Computed values

* amorphous HfO2/amorphous Al2O3 heterostructure, Al atom (bonded to 4 O at 1.81 to 2.06 Å; 1.7 Å from the defect's centre; at the interface) at an O vacancy (charge -2; 0.5 Å into the amorphous HfO2 from the interface) in a stack: HSE06 ΔSCF (remark: atoms' shifts narrowly missed their lab check; one small model of the interface; includes a wider rearrangement of the stack; the frozen core made Al's shifts 12% off in test molecules) XPS binding-energy shift of Al 2p from the same atom's defect-free value -1.33 eV